DFT results

Calculations on KLi$_2$Ag$_2$NBr$_2$ in R-3m with DFT-HSE06 yield a mean electron effective mass of 0.31 m_e.

With DFT (LDA), we obtain for CdAt3 in C2 a mean electron effective mass of 0.21 m_e.

With DFT-r2SCAN, we obtain for Ca$_3$PtO$_4$ in I4/mmm a mean electron effective mass of 0.82 m_e.

With MGGAC, we obtain for BaPbTe$_2$ in R3m a mean electron effective mass of 0.31 m_e.

With r2SCAN+D3(BJ), we obtain for BiSb$_3$Te$_6$ in Pm a mean electron effective mass of 0.12 m_e.

Calculations on K$_2$YSbTe$_4$ in P2/m with DFT (LDA) yield a mean electron effective mass of 0.20 m_e.

With DFT-PBEsol, we obtain for HgZn4SSe4 in R3m (remark: doubtful: the gap is so narrow that the bands may be inverted) a mean electron effective mass of 0.05 m_e.

With DFT-PBEsol, we obtain for Ba3Ta2O8 in R-3m a mean electron effective mass of 0.42 m_e.

Calculations on cubic perovskite CsHgF$_3$ ((111) plane strained biaxially by -2.4%) with DFT-PBEsol yield a mean electron effective mass of 0.31 m_e.

With DFT-PBEsol, we obtain for Cd$_2$ZnSe$_2$Te in I-4m2 a mean electron effective mass of 0.05 m_e.

Calculations on In$_4$As$_2$PSb in I-4 with HISS+SOC yield a mean electron effective mass of 0.05 m_e.

With DFT-r2SCAN, we obtain for Rb$_2$LiZrOF$_5$ in I4mm (remark: doubtful) a mean electron effective mass of 7.56 m_e.